gas-phase electron-impact dissociative ionization PHCl + e⁻ → Cl⁺ + PH + 2e⁻
functional: CCSD(T)//ωB97X-D3(BJ)
remark: not checked against measurements
thermochemical threshold at 0 K: 16.13 eV

tetragonal BaTiO3, Mo_Ti center
functional: DD-RSH-CAM
remark: the perfect host is probably unstable at 0 K
d_min(Mo–O), q = -3: 2.07 angstrom
displacement of Mo from the lattice site in charge state -3: 0.12 angstrom

wurtzite ZnO (P63mc), Se on O's site, charge +1, spin 1/2, about C1 symmetry, nucleus: Se with 4 Zn at 2.38 to 2.49 Å, part of the defect and with the most spin
functional: HSE
remark: the isotropic part lacks core polarization; in a test radical the isotropic part was over 25% off the all-electron value
isotropic ⁷⁷Se hyperfine coupling constant: -55.7 MHz
axial part b of the ⁷⁷Se hyperfine interaction (A∥ = a_iso + 2b): 300 MHz

hafnon (HfSiO4), P_Si center, charge -2, spin 1/2, about C1 symmetry, nucleus: Si with 4 O at 1.66 to 1.75 Å and 1 P at 2.44 Å, 2.44 Å from the atom with the most spin
functional: DD-PBE0 on HSE06 geometries
remark: this charge is never the stable one
spin-up minus spin-down electron count in the atom's Voronoi cell: 0.040 electrons

oxygen at the Σ9 (221)[1-10] symmetric tilt grain boundary in fcc iridium, most stable interstitial site, one solute atom per 0.89 nm²
functional: r²SCAN
remark: this method missed its lab check
impurity segregation energy with respect to the substitutional position in bulk Ir (negative = attractive): -0.74 eV

gas-phase dissociative electron attachment e⁻ + ZnCl(NEtMe) → Zn(NEtMe)⁻ + Cl
functional: B2GP-PLYP-D3(BJ)//ωB97X-D3(BJ)
remark: not checked against measurements
thermochemical threshold at 0 K: 3.26 eV

bare Cu(111), O atom (bonded to H and C) of intact adsorbed EtCOOH, coverage 1.14 per nm²
functional: r2SCAN+rVV10
bond distance R(O–H): 0.99 angstrom
bond distance R(O–C): 1.32 angstrom
height z (z = 0 at the top heavy atom of the adsorbate-free surface): 3.0 angstrom

pair of neutral Nb and Bi atoms in vacuum, lowest electronic state found, spin-unrestricted
functional: scalar-relativistic Hartree-Fock
remark: unlike r2SCAN's
number of unpaired electrons (nα − nβ) at r = 1.4 Å: 4
number of unpaired electrons (nα − nβ) at r = 2 Å: 4

CCHCHCHC(C)CC(ads) → CCHCHCHCC(ads) + C2(ads) on Mo(321)
functional: optB88-vdW//rev-vdW-DF2
remark: not checked against measurements
energy change of the surface reaction, each species adsorbed on its own: -0.79 eV

a-SiC:H with 42 at.% H (modeled as Si40C44H60), reaction Si-Si + HCl → Si-Cl + H-Si of one molecule with one Si-Si bond, at one 2.28 Å bond picked for a low transition state, with the attacked Si bonded to 2 C and 2 Si, and the leaving Si to 3 C and 1 Si at angles of 103°, 112° and 117° to the bond
functional: r2SCAN+rVV10
remark: this method missed its lab check on reaction energies; the glass is a bond-switching model; other bonds change too
product-state energy with the free molecule plus empty glass as the zero of energy (negative = more stable): 0.88 eV

gas-phase reaction NbCl3 → NbCl2 + Cl
functional: a collision-limit estimate on r2SCAN-D4//PBE0-D3(BJ) with Lindemann falloff
remark: not checked against measurements
log10 of an upper bound on the rate constant in s⁻¹ at 300 °C, in 100 Pa of N2: -24.9

NiSi (010) face, MnP-type, carrying 7.9 deposited fluorine atoms per square nanometre, put down at random and annealed, mean of 2 samples, 114 Å² surface cell
functional: PBEsol + Boltzmann transport
remark: the same calculation in r2SCAN missed its lab check on pure metals
1 − p, with p the Fuchs specularity parameter (0 for specular reflection): 0.778
excess resistivity × film thickness per surface, thick-film limit, mean over current directions: 16.91 μΩ cm nm
resistivity size-effect coefficient per surface, Δρ × t, thick-film limit, transport along [100]: 13.29 μΩ cm nm
resistivity size-effect coefficient per surface, Δρ × t, thick-film limit, transport along [001]: 20.52 μΩ cm nm

B-Ta2O5, Au_i center
functional: r2SCAN with HSE06 band edges
remark: a lower state may be missing; spin-orbit coupling matters here, and is left out; less sure for a partly filled d or f shell; the host's gap is unsure
ε(+1/+3) − Ev: 1.75 eV
Ec − ε(+1/+3): 2.99 eV

non-polar orthorhombic (Pbcn) Hf0.5Zr0.5O2 with Zn on 3.12% of the cation sites and compensating vacancies on 1.56% of the O sites, stress-free, one quasi-random Zr16Hf15ZnO63 cell
functional: GGA-PBEsol
remark: not checked against measurements
shortest cell edge in the pseudocubic setting: 4.959 angstrom
second-longest pseudocubic lattice parameter: 5.191 angstrom
max(apc, bpc, cpc): 5.662 angstrom

amorphous In-Zn-O with In:Zn = 1:1, O atom (bonded to 4 In at 2.08 to 2.33 Å), defect-free, quenched sample 4
functional: HSE06 on r2SCAN geometries
remark: such values missed their lab check; a learned potential made the glass
NQCC C_Q for ¹⁷O: -2.43 MHz

Al1 N1, C_Al center, neutral, 1 unpaired electron, C relaxed off the site, averaged over directions
functional: HSE06 (partly with r2SCAN force constants) + T-matrix and Boltzmann transport
remark: the same calculation in r2SCAN missed its lab check; leaves out scattering by the defect's spin or reorientation
n_defect for a 10% reduction in κL at 300 K: 1.1e+19 per cm³
n_defect for a 50% reduction in κL at 300 K: 1.5e+20 per cm³